Calculated properties

Q: What does PBEsol on r²SCAN+rVV10 geometries give for a free-standing (-101) film of 8 cation layers cut from monoclinic (P21/c) HfO2 (with 1 H2O taken up on each face per 35 Å² cell) (remark: the same calculation in r2SCAN+rVV10 missed its lab check)?
A: The surface energy (mean of both faces, relative to the crystal and free H2O at 0 K) is 0.68 J/m2 and the energy change from the bare film (per H2O taken up, negative if favorable) is -1.760 eV.